Calculated properties

When cubic barium zirconate (-2.4% strain along [110], no Poisson relaxation) is calculated with DFT (PBEsol), the mean electronic relative permittivity is 4.948. When unstrained BaZrO3 (Pm-3m) is measured, the electronic permittivity is 4. When ZnMg2STe2 in P3m1, #156 is calculated with DFT-LDA, the hole mass (harmonic mean over directions) is 0.277 m_e. When La2RuAlO6 in R-3 is calculated with PET-OMat-S (machine-learned potential), the bulk modulus is 182 GPa. When CoZnSnO4 in Imma is calculated with r2SCAN meta-GGA, the largest spin moment on one atom is 2.670 μB. We ran HSE06@PBE on LaH2F in P6/mmm, #191 (+2% strain applied along the [11-20] axis) and found that its calculated smallest direct gap is 3.146 eV. We ran SevenNet-0 (machine-learned potential) on Ni7CoGe4Si4 in Pm, #6 (+2% equibiaxial strain in (010)) and found that its volume is 12.9 Å³/atom. We ran PET-MAD-S 1.6 (machine-learned potential) on RuZnP2 in R3m, #160 and found that its energy of formation is -0.15 eV/atom. We ran DFT (PBEsol) on Na4AgAlSn2 in C2/m and found that its lattice constant a is 7.847 Å, its lattice constant b is 9.551 Å, its lattice constant c is 5.557 Å, its density is 3.705 g/cm³, its mean distance to the nearest neighbour is 2.962 Å and its β of the conventional cell is 92.17 °. When GaAl6N7 in R3m (-3% biaxial strain in the (0001) plane) is calculated with DFT (PBEsol), the mean electron mass is 0.37 m_e. When HgZnTe2 in R3m (+2% biaxial strain in the (0001) plane) is calculated with PET-OMAD-S (machine-learned potential), the lowest optical phonon at the zone centre (negative if imaginary) is 26.15 cm⁻¹. When Mg3CdO4 in P3m1, #156 is calculated with HSE06 hybrid DFT, the calculated smallest direct gap is 2.594 eV. We ran r²SCAN+rVV10 on Pb2OS in P-4m2, #115 and found that its calculated band gap is 0.40 eV. We ran DFT (PBE) on VZr3C4 in Pm-3m, #221 (+1% equibiaxial strain in (110)) and found that its density of states within about 0.2 eV of the Fermi level is 0.358 states/eV per atom. When Cu6PtCo in P-6m2, #187 is calculated with EAM (force field), the volume is 11.7 Å³/atom. We ran DFT-LDA on Ca3F2Br4 in I4/mmm, #139 (remark: doubtful; without LO-TO splitting) and found that its top optical phonon is 517 cm-1. We ran MACE-MPA-0 (machine-learned potential) on AlGa5N5P in P3m1, #156 and found that its volume is 12.7 Å³/atom.